Calculated properties

GeSi7C2 in Imm2 by r²SCAN-L -> mean density of states in a window of roughly ±0.2 eV centred on E_F 0.053 states/eV per atom